Simulation summary

The (100) face of Ga3As2P (I-4m2) (film thickness 10.0 Å) was studied in r2SCAN+rVV10, where its electron affinity χ equals 4.23 eV.

In experiments on SiO2 (amorphous), the electron affinity is 0.9 eV (298 K). The (010) face of silicon(IV) oxide (SiO2) (Cc) (film thickness 8.7 Å) was studied in DFT-PBEsol, where its electron affinity χ equals 4.88 eV.

Within HSE06@PBE, the (010) face of ordered In0.5Ga0.5N (Pmc21) (film thickness 5.9 Å) is found to have an electron affinity χ of 4.27 eV.

Within rev-vdW-DF2, the (010) face of ordered Sc0.5In0.5N (Pmmn) (film thickness 9.1 Å) is found to have an electron affinity χ of 3.03 eV.